When Ti7O13 (P-1) is calculated with r2SCAN+U shifted to the HSE06 gap, the refractive index at 589 nm (at 49° from c) is 1.64, the refractive index at 589 nm (at 19° from b) is 2.23 and the refractive index at 589 nm (at 42° from c) is 2.46.
We ran r2SCAN shifted to the HSE06 gap on RhSbSe3 (Pnma) and found that its refractive index at 589 nm (along a) is 4.67, its refractive index at 589 nm (along b) is 5.83 and its refractive index at 589 nm (along c) is 4.64.